| Formula | Symmetry | System | Method | Isotropic ¹³C hyperfine coupling constant [MHz] | Dipolar ¹³C hyperfine coupling constant T (A∥ = a_iso + 2T) [MHz] | ∫(ρ↑ − ρ↓) dV over the atom's Voronoi cell [electrons] |
|---|---|---|---|---|---|---|
| 4H-SiC | P63mc | Be on Si's site next to interstitial F, 4H polytype, charge 0, spin 1/2, on the hexagonal site of Si, about Cs symmetry, nucleus: C with 4 Si at 1.88 to 1.89 Å, 2.84 Å from the atom with the most spin | PBEsol on HSE06 geometries | 18.0 | 6.39 | 0.061 |
| diamond (carbon) | - | substitutional vanadium dopant, charge -1, spin 1, about Td symmetry, nucleus: C with 3 C at 1.49 Å and 1 V at 1.82 Å, 1.82 Å from the atom with the most spin, mean of 4 alike | PBEsol on HSE06 geometries | -11.0 | 0.60 | 0.021 |